Relaxed structures from a DFT study of interstitial H near the interface of HfO2/SiO2 on Si(110)

They can include metastable forms and reference structures, such as a clean host or a free molecule. Learned potentials proposed many of the starting structures, and made any amorphous part.

A periodic cell (H5Hf34O130Si122, charge +1), relaxed in r2SCAN:
291
Lattice="10.8885 0 0 0 11.549 0 -0.6497 0.8591 35.8661" pbc="T T T"
Si 2.376 5.851 0.14
Si 7.997 5.995 0.237
Si 6.686 7.968 0.231
Si 2.521 9.865 0.216
Si 6.735 3.959 0.315
Si 1.159 7.909 0.294
Si 7.875 10.03 0.315
Si 2.557 2.134 0.436
Si 1.205 0.225 0.529
Si 6.473 0.373 0.505
Si 8.076 2.046 0.487
Si 1.079 3.94 0.507
Si 3.899 5.961 2.055
Si 5.327 4.069 2.244
Si 9.311 5.975 2.242
Si 5.281 7.903 2.156
Si 3.868 9.801 2.184
Si 9.305 9.848 2.247
Si 3.906 2.181 2.345
Si 10.699 7.91 2.258
Si 5.155 0.207 2.386
Si 10.74 0.168 2.421
Si 9.412 2.097 2.388
Si 10.672 4.053 2.419
Si 2.571 5.982 4.091
Si 6.595 7.888 4.135
Si 2.533 9.794 4.143
Si 6.619 0.186 4.226
Si 7.957 2.125 4.226
Si 2.523 2.162 4.242
Si 6.629 4.072 4.197
Si 7.982 5.988 4.179
Si 1.164 7.883 4.184
Si 7.968 9.805 4.188
Si 1.222 0.193 4.274
Si 1.181 4.089 4.283
Si 3.951 9.815 6.037
Si 5.268 0.216 6.144
Si 10.666 0.21 6.108
Si 3.914 2.144 6.134
Si 5.277 4.063 6.122
Si 3.894 5.972 6.073
Si 9.321 5.974 6.117
Si 5.268 7.874 6.08
Si 10.692 7.88 6.11
Si 9.328 9.81 6.125
Si 9.326 2.148 6.152
Si 10.707 4.069 6.204
Si 2.348 9.822 7.735
Si 1.146 0.256 7.991
Si 7.978 5.986 8.044
Si 1.155 7.843 8.039
Si 6.602 7.898 8.013
Si 6.623 0.201 8.069
Si 2.574 2.137 8.062
Si 7.99 2.134 8.104
Si 1.193 4.049 8.135
Si 6.623 4.054 8.058
Si 2.578 5.955 8.056
Si 7.97 9.812 8.064
H 3.099 9.934 9.153
Si 9.408 6.001 9.915
Si 10.688 11.723 9.881
Si 5.321 0.262 10.03
Si 3.874 2.146 10.034
Si 9.398 2.127 10.02
Si 5.306 4.029 10.009
Si 3.894 5.922 10.042
Si 5.283 7.835 9.964
Si -0.148 7.932 9.99
Si 9.333 9.821 9.988
Si -0.165 4.077 10.075
Si 4.123 9.828 10.376
Si 6.85 4.026 11.822
Si 8.103 5.991 11.825
Si 6.722 7.873 11.804
Si 1.124 11.743 11.764
Si 2.357 2.181 11.862
Si 1.245 7.867 11.897
Si 6.698 11.792 11.928
Si 8.133 2.081 12.011
Si 2.543 5.941 12.007
Si 8.045 9.827 11.974
Si 1.014 4.078 12.142
Si 2.506 9.853 12.111
Si 5.366 4.105 13.547
Si 3.817 2.356 13.612
Si 5.153 0.466 13.663
Si 5.396 8.007 13.7
Si -0.121 11.724 13.726
Si 4.068 6.016 13.823
Si 9.287 6.002 13.839
Si -0.06 7.784 13.823
Si 4.129 9.936 13.84
Si 9.512 9.693 13.88
Si 9.235 1.911 14.152
Si 10.452 4.001 14.19
O 1.255 11.871 14.676
H 5.836 0.779 14.921
H 8.283 6.223 14.917
O 6.415 8.321 14.942
O 3.262 2.799 15.131
O 5.617 3.952 15.212
O 0.874 7.803 15.207
O 3.499 5.486 15.306
O 8.784 9.335 15.319
O 8.242 1.484 15.414
O 3.952 9.69 15.458
O 0.278 4.245 15.676
Si 4.091 4.037 15.867
Si 7.29 9.229 15.953
O 6.852 10.792 16.082
Si 1.267 11.546 16.254
O 0.451 10.154 16.376
Si 7.614 0.578 16.643
Si 0.942 8.627 16.597
O 2.716 11.366 16.931
O 0.502 1.155 17.012
Si 3.468 9.928 16.963
Si -0.118 4.512 17.218
O 2.432 8.697 17.228
O 4.035 3.921 17.448
O 9.414 5.397 17.354
O 7.178 8.499 17.365
O 6.525 1.403 17.535
O 8.789 11.635 17.642
O -0.047 8.029 17.692
O 10.417 3.171 18.04
O 1.075 5.265 18.012
O 4.546 9.96 18.162
Si 0.473 1.929 18.413
O 7.053 5.888 18.633
Si 8.643 5.761 18.711
O 1.933 2.31 19.015
Si 6.506 1.798 19.123
O 8.984 7.336 19.167
Hf 6.848 7.934 19.207
O 7.307 3.162 19.343
Si 10.481 8.009 19.251
Hf 3.649 3.72 19.375
Hf 9.11 11.132 19.515
O -0.118 1.01 19.644
Si 1.258 5.556 19.623
O 4.772 7.908 19.677
Si 4.232 9.486 19.707
O 4.998 2.058 19.757
O 2.844 5.589 19.86
O 7.706 9.621 19.902
O 7.248 0.606 19.984
O 0.594 6.997 20.003
O 10.378 9.452 19.975
O 9 4.986 20.088
O 2.729 9.809 20.144
O 0.582 4.372 20.483
O 5.027 4.78 20.51
Hf 7.003 4.548 20.733
O 5.226 10.104 20.815
O 6.71 6.72 21.015
Hf 1.611 1.463 21.083
O 2.992 2.963 21.151
Hf 4.489 6.639 21.435
O 9.037 11.295 21.545
Hf 6.917 10.768 21.648
O 3.178 12.036 21.803
Hf 10.099 4.66 21.933
Hf 4.588 2.113 22.001
O 3.09 7.968 22.028
O 0.723 11.203 21.999
O 6.394 3.06 22.062
O 9.552 7.444 22.089
Hf 10 9.433 22.245
Hf 2.489 10.001 22.161
O 8.079 5.025 22.534
O 7.808 9.21 22.619
O 5.655 12.02 22.64
O 9.445 2.874 22.688
O 1.014 2.17 22.83
O 3.4 5.574 22.805
Hf 7.743 7.124 22.82
O 0.522 5.546 23.002
O 0.948 8.783 22.959
O 5.611 7.401 23.107
Hf 10.138 0.883 23.238
Hf 1.782 6.979 23.465
O 3.756 2.895 23.736
Hf 7.579 2.911 23.755
O 3.782 10.023 23.774
O 8.225 0.971 23.884
O 9.8 10.495 23.903
O 5.982 4.686 24.447
Hf 4.016 4.838 24.546
Hf 4.883 8.494 24.627
O 6.29 10.13 24.62
Hf 4.967 11.682 24.588
Hf 1.903 2.302 24.749
O 6.049 1.881 24.8
O 8.341 6.733 24.758
O 3.336 7.123 24.84
O 0.181 1.158 25.016
O 3.125 0.773 25.261
O 2.076 4.284 25.277
O 0.685 6.816 25.366
Hf 8.278 10.54 25.409
O 7.963 3.521 25.651
Hf 7.153 5.449 26.017
O 5.866 7.085 26.002
O 9.722 9.225 26.013
Hf 9.797 7.345 26.128
O 8.863 12.036 26.487
O 4.516 9.241 26.604
O 5.27 11.809 26.643
Hf 6.449 2.346 26.744
O 3.889 5.419 26.655
Hf 1.743 5.683 26.812
O 1.593 2.052 26.887
O 7.37 9.822 27.068
Hf -0.114 12.071 27.051
O 4.397 2.569 27.177
O 8.575 6.146 27.338
Hf 3.251 0.797 27.412
O 6.23 4.279 27.404
O 1.734 10.843 27.376
Hf 4.461 7.342 27.465
O 0.134 4.666 27.567
O 2.448 7.554 27.609
Hf 5.734 10.206 27.928
O -0.119 7.407 27.99
Hf 1.117 9.045 28.257
Hf 4.391 4.18 28.413
O 6.792 1.655 28.534
O -0.435 1.751 28.494
O 2.451 4.563 28.481
O -0.514 10.45 28.462
Hf 1.032 3.045 28.697
O 5.355 8.503 28.948
Hf 9.766 5.671 28.978
O 4.898 6.057 29.032
O 4.291 11.437 29.019
O 2.631 1.837 29.262
O 8.015 11.294 29.643
O 8.245 4.626 29.734
Si 9.478 10.625 29.81
Si 7.295 1.161 29.974
O 0.184 4.332 30.134
O 1.726 8.98 30.072
O 4.684 3.291 30.302
O 9.156 9.15 30.283
Hf 4.098 1.14 30.587
O 8.335 2.19 30.633
Hf 5.345 7.211 30.638
O 9.748 6.736 30.654
O 6.022 0.911 30.933
O -0.5 11.447 30.862
Si 8.161 3.742 31.075
O 7.214 7.501 31.058
Si 8.771 7.889 31.188
O 3.979 8.397 31.379
Si 2.384 8.48 31.48
O 0.41 2.292 31.631
Si 0.039 3.879 31.7
Si 5.181 4.041 31.701
O 4.806 5.585 31.715
O 6.777 3.897 31.89
O 1.787 7.023 31.874
Si -0.247 0.874 32.105
O 9.38 4.073 32.119
O 3.26 11.764 32.106
O 1.091 4.641 32.664
O 8.999 8.358 32.726
O 1.971 9.484 32.671
O 4.405 3.082 32.792
O 9.253 1.095 32.906
Si 1.28 6.187 33.146
Si 2.251 11.011 33.115
O 0.823 11.759 33.107
O -0.179 6.634 33.657
Si 9.571 7.689 34.053
Si 4.325 3.048 34.415
O 2.268 6.404 34.445
Si 8.932 1.15 34.473
O 2.736 10.942 34.68
O 8.407 6.889 34.849
O 8.102 2.488 34.889
O 2.781 3.062 34.898
O 5.082 4.401 34.928
H 5.12 8.805 34.917
O 8.159 11.326 34.887
O 5.001 1.683 34.993
O 10.227 8.842 34.989
O -0.545 1.278 35.215
H -0.531 4.621 35.247

A periodic cell (H5Hf34O130Si122, charge +1), relaxed in r2SCAN:
291
Lattice="10.8885 0 0 0 11.549 0 -0.6497 0.8591 35.8661" pbc="T T T"
Si 2.391 5.846 0.143
Si 8.011 5.991 0.242
Si 6.699 7.965 0.232
Si 2.536 9.86 0.227
Si 6.75 3.954 0.318
Si 1.173 7.905 0.298
Si 7.89 10.026 0.314
Si 2.572 2.129 0.44
Si 1.22 0.219 0.537
Si 6.486 0.368 0.502
Si 8.089 2.041 0.491
Si 1.093 3.935 0.508
Si 3.916 5.956 2.057
Si 5.346 4.064 2.249
Si 9.326 5.973 2.245
Si 5.294 7.902 2.157
Si 3.876 9.795 2.204
Si 9.319 9.844 2.246
Si 3.923 2.176 2.349
Si 10.715 7.907 2.263
Si 5.168 0.2 2.381
Si 10.755 0.162 2.431
Si 9.427 2.091 2.393
Si 10.684 4.049 2.419
Si 2.583 5.98 4.09
Si 6.606 7.887 4.135
Si 6.632 0.181 4.219
Si 7.977 2.114 4.236
Si 2.533 2.152 4.24
Si 6.654 4.067 4.202
Si 7.998 5.993 4.183
Si 1.18 7.883 4.189
Si 2.556 9.787 4.178
Si 7.985 9.801 4.189
Si 1.238 0.179 4.285
Si 1.198 4.085 4.28
Si 5.26 0.189 6.121
Si 10.717 0.187 6.144
Si 3.933 2.139 6.126
Si 5.279 4.066 6.11
Si 3.902 5.976 6.073
Si 9.345 5.989 6.116
Si 5.274 7.884 6.074
Si 10.739 7.885 6.134
Si 3.924 9.8 6.107
Si 9.36 9.8 6.118
Si 9.36 2.125 6.158
Si 10.704 4.071 6.188
Si 6.669 0.198 8
Si 2.521 2.139 8.007
Si 6.63 4.05 8.036
Si 7.986 5.982 8.031
Si 6.599 7.879 8.008
Si 2.582 9.817 8.049
Si 7.99 9.783 8.05
Si 1.208 11.727 8.028
Si 8.009 2.141 8.099
Si 1.176 4.073 8.118
Si 2.574 5.966 8.05
Si 1.217 7.901 8.056
Si 9.399 6.001 9.906
Si 5.261 7.847 9.948
Si 10.685 11.726 9.869
Si 9.403 2.125 10.013
Si 3.662 2.442 10.021
Si 5.34 4.074 10.007
Si 3.89 5.933 10.033
Si -0.139 7.916 9.971
Si 3.879 9.743 10.038
Si 9.346 9.809 9.981
Si 5.495 11.434 9.983
Si -0.175 4.083 10.069
H 4.447 1.073 10.276
Si 6.857 4.009 11.832
Si 8.095 5.987 11.814
Si 6.698 7.858 11.79
Si 1.104 11.735 11.755
Si 2.274 2.216 11.912
Si 1.229 7.879 11.889
Si 6.73 11.732 11.934
Si 8.129 2.055 11.991
Si 2.535 5.955 12.005
Si 8.071 9.776 11.977
Si 2.517 9.854 11.999
Si 0.964 4.126 12.16
Si 5.363 4.11 13.542
Si 5.129 0.442 13.612
Si 3.819 2.359 13.597
Si 5.385 8.005 13.692
Si -0.125 11.723 13.725
Si 4.059 6.014 13.822
Si 9.257 6.018 13.843
Si -0.059 7.776 13.824
Si 4.101 9.92 13.777
Si 9.519 9.685 13.892
Si 9.221 1.903 14.144
Si 10.409 4.014 14.196
O 1.254 11.881 14.67
H 5.85 0.753 14.85
H 8.245 6.262 14.908
O 6.388 8.335 14.943
O 3.276 2.78 15.126
O 5.62 3.948 15.204
O 0.873 7.775 15.208
O 3.494 5.47 15.301
O 8.767 9.342 15.319
O 8.226 1.478 15.405
O 3.88 9.699 15.398
O 0.26 4.239 15.671
Si 4.095 4.025 15.863
Si 7.273 9.235 15.952
O 6.83 10.797 16.083
Si 1.265 11.541 16.247
O 0.457 10.142 16.349
Si 7.603 0.578 16.641
Si 0.943 8.615 16.588
Si 3.459 9.92 16.929
O 2.711 11.361 16.93
O 0.494 1.141 17.012
Si -0.126 4.509 17.216
O 2.433 8.685 17.215
O 4.038 3.91 17.443
O 9.406 5.394 17.35
O 7.169 8.499 17.361
O 6.52 1.41 17.532
O 8.782 11.632 17.633
O -0.049 8.033 17.688
O 10.415 3.165 18.034
O 1.068 5.263 18.005
O 4.544 9.943 18.124
Si 0.473 1.925 18.408
O 7.049 5.892 18.63
Si 8.639 5.763 18.708
O 1.933 2.309 19.008
Si 6.507 1.803 19.12
O 8.983 7.337 19.161
Hf 6.847 7.936 19.204
Si 10.48 8.01 19.247
O 7.306 3.167 19.337
Hf 3.649 3.719 19.372
Hf 9.112 11.133 19.508
O -0.117 1.01 19.642
Si 1.255 5.553 19.616
O 4.771 7.909 19.668
Si 4.232 9.488 19.678
O 4.999 2.058 19.756
O 2.841 5.586 19.85
O 7.714 9.623 19.892
O 7.254 0.611 19.976
O 0.592 6.994 19.997
O 10.381 9.453 19.971
O 8.998 4.989 20.085
O 2.733 9.813 20.13
O 0.579 4.37 20.478
O 5.025 4.782 20.505
Hf 7.001 4.55 20.731
O 5.235 10.117 20.775
O 6.709 6.722 21.011
Hf 1.611 1.462 21.079
O 2.992 2.962 21.146
Hf 4.489 6.642 21.429
O 9.036 11.296 21.539
Hf 6.916 10.769 21.633
O 3.178 12.034 21.796
Hf 10.099 4.662 21.929
Hf 4.589 2.111 21.997
O 3.088 7.969 22.018
O 0.724 11.203 21.993
O 6.393 3.06 22.058
O 9.55 7.445 22.086
Hf 2.49 10 22.149
Hf 9.999 9.435 22.239
O 8.078 5.027 22.531
O 7.803 9.21 22.608
O 5.656 12.016 22.634
O 9.447 2.876 22.685
O 1.016 2.169 22.827
O 3.401 5.575 22.799
Hf 7.742 7.125 22.818
O 0.522 5.547 22.996
O 0.949 8.784 22.952
O 5.609 7.403 23.102
Hf 10.139 0.884 23.236
Hf 1.783 6.981 23.46
O 3.757 2.895 23.73
Hf 7.58 2.913 23.752
O 3.785 10.022 23.762
O 8.229 0.974 23.884
O 9.797 10.494 23.898
O 5.984 4.686 24.444
Hf 4.017 4.84 24.541
Hf 4.884 8.495 24.625
O 6.291 10.129 24.621
Hf 4.97 11.681 24.584
Hf 1.906 2.301 24.747
O 6.05 1.881 24.796
O 8.342 6.735 24.755
O 3.336 7.123 24.835
O 0.184 1.156 25.012
O 3.128 0.772 25.258
O 2.079 4.283 25.273
O 0.687 6.815 25.362
Hf 8.279 10.541 25.409
O 7.964 3.522 25.647
Hf 7.155 5.449 26.015
O 5.868 7.086 25.998
O 9.722 9.225 26.009
Hf 9.8 7.345 26.125
O 8.868 12.037 26.485
O 4.515 9.241 26.601
O 5.272 11.81 26.64
Hf 6.452 2.345 26.741
O 3.893 5.418 26.651
Hf 1.747 5.682 26.808
O 1.597 2.052 26.885
Hf -0.109 12.071 27.05
O 7.373 9.827 27.07
O 4.402 2.568 27.177
O 8.579 6.145 27.335
Hf 3.254 0.798 27.411
O 6.234 4.278 27.402
O 1.739 10.842 27.375
Hf 4.463 7.341 27.462
O 0.139 4.667 27.565
O 2.451 7.553 27.607
Hf 5.734 10.207 27.925
O -0.117 7.41 27.988
Hf 1.122 9.045 28.258
Hf 4.395 4.18 28.412
O 6.803 1.651 28.528
O -0.43 1.752 28.492
O 2.456 4.562 28.477
O -0.508 10.451 28.462
Hf 1.037 3.045 28.697
O 5.358 8.503 28.944
Hf 9.771 5.672 28.976
O 4.903 6.058 29.029
O 4.296 11.438 29.017
O 2.636 1.838 29.261
O 8.026 11.294 29.647
O 8.251 4.626 29.733
Si 9.49 10.627 29.813
Si 7.303 1.161 29.971
O 0.191 4.334 30.132
O 1.734 8.98 30.073
O 4.691 3.292 30.301
O 9.172 9.153 30.291
Hf 4.104 1.141 30.587
O 8.342 2.191 30.631
Hf 5.353 7.212 30.636
O 9.754 6.736 30.653
O 6.029 0.912 30.927
O -0.487 11.45 30.862
Si 8.169 3.742 31.074
O 7.222 7.508 31.054
Si 8.78 7.89 31.191
O 3.989 8.398 31.377
Si 2.394 8.482 31.481
O 0.422 2.294 31.627
Si 0.049 3.881 31.698
Si 5.189 4.042 31.701
O 4.815 5.586 31.713
O 6.785 3.897 31.889
O 1.798 7.025 31.875
Si -0.232 0.876 32.106
O 9.39 4.074 32.117
O 3.275 11.764 32.11
O 1.102 4.642 32.661
O 9.006 8.353 32.73
O 1.983 9.487 32.672
O 4.414 3.084 32.792
O 9.27 1.099 32.909
Si 1.292 6.187 33.147
Si 2.266 11.012 33.121
O 0.839 11.764 33.107
O -0.169 6.631 33.656
Si 9.583 7.685 34.056
Si 4.339 3.046 34.416
O 2.28 6.401 34.445
Si 8.949 1.147 34.477
O 2.747 10.94 34.687
O 8.12 2.485 34.894
O 2.795 3.057 34.901
O 5.096 4.398 34.931
O 8.421 6.884 34.853
H 5.135 8.8 34.916
O 8.174 11.323 34.884
O 5.017 1.68 34.987
O 10.242 8.837 34.992
O -0.53 1.268 35.223
H -0.514 4.616 35.246

A periodic cell (H5Hf34O130Si122, net moment 1 μB), relaxed in r2SCAN:
291
Lattice="10.8885 0 0 0 11.549 0 -0.6497 0.8591 35.8661" pbc="T T T"
Si 2.415 5.845 0.159
Si 2.558 9.858 0.243
Si 6.772 3.951 0.332
Si 8.033 5.988 0.264
Si 1.194 7.902 0.31
Si 6.724 7.963 0.25
Si 7.918 10.025 0.327
Si 6.511 0.365 0.511
Si 8.114 2.04 0.507
Si 2.598 2.126 0.455
Si 1.12 3.933 0.526
Si 1.242 0.219 0.552
Si 3.942 5.952 2.071
Si 5.322 7.898 2.176
Si 3.903 9.792 2.217
Si 5.371 4.059 2.262
Si 9.35 5.968 2.262
Si 10.74 7.904 2.276
Si 9.343 9.84 2.259
Si 5.199 0.197 2.392
Si 10.777 0.16 2.444
Si 9.448 2.089 2.41
Si 3.948 2.17 2.36
Si 10.709 4.045 2.437
Si 2.608 5.973 4.106
Si 6.658 0.174 4.237
Si 6.677 4.063 4.219
Si 8.028 5.985 4.205
Si 1.209 7.88 4.201
Si 6.634 7.882 4.157
Si 2.584 9.786 4.193
Si 8.013 9.797 4.205
Si 1.262 0.176 4.298
Si 2.56 2.147 4.253
Si 8.003 2.109 4.256
Si 1.223 4.077 4.301
Si 5.298 0.189 6.146
Si 3.95 2.125 6.143
Si 5.302 4.052 6.127
Si 3.927 5.967 6.09
Si 9.383 5.979 6.138
Si 5.291 7.88 6.09
Si 10.766 7.883 6.144
Si 3.949 9.805 6.126
Si 9.387 9.797 6.137
Si 10.747 0.185 6.165
Si 9.389 2.12 6.178
Si 10.748 4.057 6.225
Si 1.248 0.194 8.045
Si 8.005 5.978 8.038
Si 6.615 7.874 8.024
Si 7.995 9.782 8.05
Si 2.616 2.124 8.079
Si 8.027 2.122 8.11
Si 6.663 4.045 8.051
Si 2.592 5.959 8.066
Si 1.241 7.898 8.069
Si 2.599 9.817 8.07
Si 6.673 11.73 8.053
Si 1.231 4.043 8.159
Si 9.415 5.993 9.915
Si 10.696 11.709 9.874
Si 4.006 2.09 9.988
Si 9.425 2.122 10.031
Si 5.347 4.022 10
Si 3.925 5.91 10.036
Si -0.14 7.914 9.971
Si 5.256 7.867 9.954
Si 3.926 9.812 10.039
Si 9.344 9.807 9.977
Si 5.337 11.707 9.978
Si -0.144 4.081 10.102
H 1.456 2.428 10.343
Si 2.269 2.138 11.661
Si 6.866 4.024 11.82
Si 8.098 6.002 11.818
Si 6.704 7.876 11.788
Si 1.102 11.659 11.767
Si 1.234 7.851 11.882
Si 6.682 11.767 11.893
Si 8.119 2.059 11.995
Si 2.55 5.939 12.001
Si 2.525 9.81 11.981
Si 8.042 9.817 11.962
Si 0.998 4.12 12.213
Si 3.75 2.402 13.507
Si 5.342 4.122 13.509
Si 5.081 0.475 13.577
Si 5.385 8.026 13.683
Si -0.131 11.713 13.722
Si 4.062 6.041 13.812
Si 9.272 6.019 13.838
Si -0.065 7.791 13.809
Si 4.09 9.935 13.761
Si 9.496 9.693 13.868
Si 9.228 1.911 14.127
Si 10.432 4.014 14.199
O 1.244 11.861 14.681
H 5.7 0.828 14.868
H 8.263 6.247 14.911
O 3.189 2.822 15.037
O 6.365 8.328 14.965
O 5.565 3.909 15.178
O 0.862 7.814 15.204
O 3.487 5.499 15.295
O 8.758 9.341 15.312
O 8.227 1.498 15.402
O 3.866 9.733 15.393
O 0.262 4.238 15.693
Si 4.037 4.024 15.813
Si 7.264 9.25 15.933
O 6.818 10.815 16.048
Si 1.246 11.549 16.256
O 0.428 10.16 16.409
Si 7.591 0.592 16.611
Si 0.934 8.632 16.589
Si 3.447 9.94 16.919
O 0.476 1.166 17.008
O 2.689 11.377 16.953
Si -0.136 4.514 17.223
O 2.427 8.701 17.214
O 3.971 3.881 17.402
O 9.401 5.406 17.357
O 7.165 8.543 17.366
O 6.51 1.416 17.521
O 8.753 11.634 17.63
O -0.041 8.018 17.694
O 1.058 5.263 18.023
O 10.394 3.18 18.059
O 4.534 9.96 18.12
Si 0.453 1.934 18.405
O 7.042 5.905 18.628
Si 8.631 5.776 18.708
O 1.914 2.316 19.011
Si 6.498 1.808 19.104
O 8.974 7.349 19.164
Hf 6.839 7.951 19.186
Si 10.477 8.014 19.246
O 7.295 3.173 19.333
Hf 3.634 3.718 19.339
Hf 9.1 11.14 19.493
O -0.131 1.013 19.641
Si 1.245 5.559 19.627
O 4.988 2.066 19.74
O 4.76 7.919 19.661
Si 4.22 9.499 19.667
O 2.834 5.592 19.855
O 7.703 9.629 19.902
O 7.242 0.62 19.971
O 0.578 6.997 20.014
O 10.371 9.458 19.97
O 8.985 5.002 20.088
O 2.721 9.816 20.126
O 0.571 4.377 20.494
O 5.015 4.784 20.48
Hf 6.987 4.557 20.721
O 5.219 10.126 20.771
O 6.689 6.726 21.01
Hf 1.599 1.474 21.07
O 2.984 2.971 21.131
Hf 4.473 6.642 21.407
O 9.025 11.303 21.534
Hf 6.906 10.775 21.623
O 3.167 12.042 21.785
Hf 10.083 4.68 21.931
Hf 4.577 2.118 21.977
O 3.076 7.972 22.012
O 0.715 11.211 21.989
O 6.379 3.069 22.053
O 9.532 7.448 22.085
Hf 2.478 10.006 22.139
Hf 9.983 9.44 22.231
O 8.059 5.032 22.532
O 7.792 9.219 22.612
O 5.646 12.025 22.627
O 9.438 2.888 22.684
O 1.008 2.174 22.824
O 3.393 5.58 22.793
Hf 7.721 7.132 22.814
O 0.935 8.789 22.944
O 0.51 5.559 23.003
O 5.593 7.411 23.098
Hf 10.129 0.89 23.227
Hf 1.775 6.989 23.454
O 3.749 2.898 23.721
Hf 7.569 2.924 23.744
O 3.773 10.029 23.756
O 8.22 0.984 23.878
O 9.79 10.503 23.892
O 5.974 4.691 24.442
Hf 4.008 4.842 24.532
Hf 4.87 8.502 24.617
O 6.277 10.138 24.617
Hf 4.96 11.691 24.575
Hf 1.897 2.304 24.74
O 6.042 1.887 24.794
O 8.332 6.736 24.751
O 3.325 7.129 24.832
O 0.177 1.16 25.008
O 3.119 0.778 25.254
O 2.073 4.286 25.267
O 0.68 6.821 25.363
Hf 8.269 10.548 25.399
O 7.956 3.529 25.642
Hf 7.147 5.455 26.012
O 5.86 7.092 25.994
O 9.706 9.227 25.997
Hf 9.791 7.348 26.121
O 8.864 12.039 26.478
O 3.887 5.421 26.646
O 4.504 9.245 26.599
O 5.261 11.815 26.634
Hf 6.445 2.35 26.738
Hf 1.743 5.684 26.803
O 1.591 2.056 26.883
Hf -0.115 12.075 27.045
O 7.363 9.836 27.061
O 4.397 2.573 27.178
O 8.572 6.149 27.332
Hf 3.248 0.803 27.409
O 6.228 4.282 27.402
O 1.734 10.846 27.372
Hf 4.457 7.345 27.458
O 0.135 4.673 27.562
O 2.444 7.554 27.605
Hf 5.724 10.211 27.919
O -0.129 7.421 27.985
Hf 1.117 9.048 28.26
Hf 4.391 4.184 28.415
O 6.806 1.651 28.52
O -0.438 1.759 28.484
O 2.452 4.563 28.472
O -0.512 10.455 28.46
Hf 1.031 3.048 28.699
O 5.357 8.506 28.937
Hf 9.767 5.679 28.976
O 4.898 6.063 29.026
O 4.291 11.443 29.014
O 2.63 1.841 29.26
O 8.026 11.295 29.644
O 8.251 4.626 29.728
Si 9.491 10.633 29.816
Si 7.304 1.163 29.965
O 0.19 4.346 30.127
O 1.731 8.977 30.072
O 4.687 3.297 30.303
O 9.182 9.161 30.303
Hf 4.103 1.145 30.59
O 8.342 2.193 30.625
O 9.749 6.741 30.649
Hf 5.355 7.216 30.635
O 6.028 0.915 30.918
O -0.485 11.464 30.856
O 7.222 7.521 31.05
Si 8.172 3.743 31.072
Si 8.782 7.897 31.201
O 3.99 8.403 31.366
Si 2.395 8.482 31.483
O 0.425 2.302 31.609
Si 0.054 3.889 31.695
Si 5.191 4.043 31.707
O 4.821 5.589 31.708
O 6.788 3.9 31.882
O 1.806 7.024 31.877
Si -0.226 0.885 32.105
O 9.394 4.077 32.11
O 3.287 11.76 32.108
O 1.113 4.643 32.653
O 9.008 8.349 32.74
O 1.988 9.491 32.668
O 4.424 3.085 32.797
O 9.284 1.109 32.914
Si 2.276 11.014 33.127
O 0.855 11.773 33.091
Si 1.3 6.187 33.155
O -0.168 6.624 33.641
Si 9.596 7.683 34.068
Si 4.361 3.044 34.429
O 2.287 6.402 34.446
Si 8.975 1.147 34.491
O 2.755 10.941 34.687
O 8.152 2.487 34.907
O 2.817 3.054 34.907
O 5.124 4.396 34.93
O 8.437 6.884 34.864
H 5.165 8.795 34.93
O 8.199 11.322 34.889
O 5.046 1.677 34.987
O -0.615 8.832 34.987
O -0.493 1.258 35.216
H -0.48 4.618 35.257
